Calculated properties

- Gd-Pd-In compound GdPd2In [No. 225], yttrium dopant on a gadolinium site (YGd), substituted fraction x = 1/8: DFT-PBEsol substitution energy -0.17 eV
- Ba-Mg-Al compound Ba3Mg2Al7 [No. 12], cadmium dopant on a magnesium site (CdMg), substituted fraction x = 1/6: AM05 (remark: doubtful: it includes the strain energy of another functional's geometry) substitution energy -0.22 eV
- rhombohedral arsenic(III) telluride, palladium dopant on a tellurium site (PdTe) (3-fold site), substituted fraction x = 1/21: DFT-PBEsol (remark: doubtful: it includes the strain energy of another functional's geometry) substitution energy 0.64 eV
- Pt3Al [P4/mbm], Ca substituting for Pt (site 3 of 3), 1 in 24: DFT (LDA) (remark: doubtful: it includes the strain energy of another functional's geometry) substitution energy -0.23 eV
- δ-AuSn, molybdenum dopant on a gold site (MoAu), substituted fraction x = 1/16: DFT (LDA) (remark: doubtful: it includes the strain energy of another functional's geometry) substitution energy 1.77 eV
- ordered Hg0.4Zn0.6Se0.8Te0.2 [No. 8], cadmium dopant on a mercury site (CdHg) (site 2 of 2), substituted fraction x = 1/6: r2SCAN+SOC (remark: doubtful: it includes the strain energy of another functional's geometry) substitution energy -0.96 eV
- Cr-Ir compound CrIr3 [No. 221], platinum dopant on an iridium site (PtIr), substituted fraction x = 1/24: PET-OMat-S (machine-learned potential) substitution energy 0.06 eV
- Bi2CuO4 [P4/ncc], Zn substituting for Bi, 1 in 8: r2SCAN+rVV10 (remark: not the ground state) substitution energy 0.88 eV
- RbScSe2O6 [No. 186], chlorine dopant on an oxygen site (ClO) (4-fold site), substituted fraction x = 1/24: r2SCAN+rVV10 (remark: doubtful: it includes the strain energy of another functional's geometry) substitution energy 1.70 eV
- copper chromium telluride CuCr2Te4 [No. 141], gallium dopant on a copper site (GaCu), substituted fraction x = 1/4: SevenNet-0 (machine-learned potential) substitution energy 0.03 eV
- Nb4AsP3 [Pm], Ge substituting for As (site 2 of 2), 1 in 4: DFT-PBEsol substitution energy 0.99 eV
- Cu2CdSnSSe3 [No. 8], chlorine dopant on a selenium site (ClSe) (site 2 of 2), substituted fraction x = 1/12: hybrid DFT (HSE06) (remark: doubtful: it includes the strain energy of another functional's geometry) substitution energy 0.36 eV
- BeCu2SiTe4 [No. 121], bismuth dopant on a tellurium site (BiTe), substituted fraction x = 1/16: hybrid DFT (HSE06) (remark: doubtful: it includes the strain energy of another functional's geometry) substitution energy 1.48 eV
- ordered Sn0.25Si0.75 [No. 156], antimony dopant on a silicon site (SbSi) (site 3 of 9), substituted fraction x = 1/27: r2SCAN+rVV10 substitution energy 0.73 eV
- In2GeGa2Te5 [No. 8], lead dopant on a gallium site (PbGa) (site 2 of 2), substituted fraction x = 1/6: MACE-MPA-0 (machine-learned potential) substitution energy -0.10 eV
- Mg-Y-Cu compound Mg3Y2Cu [No. 166], calcium dopant on an yttrium site (CaY), substituted fraction x = 1/8: DFT-PBEsol substitution energy 0.06 eV